{"compound": "Cl-exchanged OH,H-co-terminated Ge(100)-(2×1) (one OH and one H per dimer, every OH on the same side of the row) with 2.3 OH per nm² converted to Cl", "system": "simulation cell with a 1.28 nm² cross-section parallel to the surface", "method": "r2SCAN+rVV10", "remark": "this method missed its lab check on level shifts", "valence band maximum of the slab's upper half relative to vacuum [eV]": -5.75, "conduction band minimum of the slab's upper half relative to vacuum [eV]": -4.36}
{"compound": "initially bare rutile GeO2(110), after adsorbing 8.4 HF per nm²", "system": "1.07 nm² cell", "method": "HSE06//r2SCAN+rVV10", "remark": "sensitive to the slab's thickness", "valence band maximum of the slab's upper half relative to vacuum [eV]": -9.48, "conduction band minimum of the slab's upper half relative to vacuum [eV]": -4.70}